crystal	symmetry	method	calculated VBM–CBM gap [eV]
triclinic PdTeCl2	P-1	HSE06	1.74
alpha-TiPt	-	PBE	0.00